{"formula": "Cr(SeO3)F", "sg": "P-1", "xc": "r2SCAN+U shifted to the HSE06 gap", "index of refraction at 23° to the a-axis for a wavelength of 589 nm": 1.82, "n (λ = 589 nm, E at 32° to c)": 2.05, "n (λ = 589 nm, E at 45° to b)": 2.08}
{"formula": "La6OsO12", "sg": "R-3", "xc": "r2SCAN shifted to the HSE06 gap", "ordinary-ray index of refraction at a wavelength of 589 nm": 2.20, "RI at 589 nm (along c)": 2.14}
{"formula": "RbAgGeF6", "sg": "P312", "xc": "r2SCAN shifted to the HSE06 gap", "ordinary-ray index of refraction at a wavelength of 589 nm": 1.42, "RI at 589 nm (along c)": 1.41}
{"formula": "CaCdP2O7", "sg": "P-1", "xc": "r2SCAN shifted to the HSE06 gap", "refractive index at 589 nm nearly normal to the ac plane": 1.69, "index of refraction at 6° to the a-axis for a wavelength of 589 nm": 1.70, "n (λ = 589 nm, E at 7° to c)": 1.70}
{"formula": "tribarium diantimonide", "sg": "I-42d", "xc": "r2SCAN+rVV10 shifted to the HSE06 gap", "ordinary-ray index of refraction at a wavelength of 589 nm": 3.98, "RI at 589 nm (along c)": 4.01}
{"formula": "Cs2AgNbS4", "sg": "Fddd", "xc": "r2SCAN+rVV10 shifted to the HSE06 gap", "index of refraction for a-polarized light (589 nm)": 2.39, "refractive index for 589 nm light polarised parallel to the b-axis": 2.30, "RI at 589 nm (along c)": 2.25}
{"formula": "Ba3Bi4", "sg": "Fdd2", "xc": "r2SCAN shifted to the HSE06 gap+SOC", "index of refraction for a-polarized light (589 nm)": 2.82, "refractive index for 589 nm light polarised parallel to the b-axis": 3.02, "RI at 589 nm (along c)": 2.90}
{"formula": "Ba3NpTi2O9", "sg": "P-3m1", "xc": "r2SCAN shifted to the HSE06 gap", "ordinary-ray index of refraction at a wavelength of 589 nm": 2.39, "RI at 589 nm (along c)": 2.44}